Simulation summary

[optB88-vdW//rev-vdW-DF2] reaction Ir(cyclo[CCH2CH2CHCHCH2CH2CH])(MeCp)* → Ir(MeCp)* + cyclo[CCH2CH2CHCHCH2CH2CH]* on Ir(111) precovered with 5.0 O per nm², 1.61 nm² cell (remark: the same calculation in rev-vdW-DF2 missed its lab check on clean surfaces' barriers; an adsorbate's ring lies on the surface, and has nearly left its metal; only an estimate, as no saddle converged): reaction barrier measured from the adsorbed reactant = 2.04 eV
[RPBE//rev-vdW-DF2] the reaction CH2CN* → CHCN* + H* on Hf/N-terminated HfN(100): reaction barrier measured from the adsorbed reactant = 1.38 eV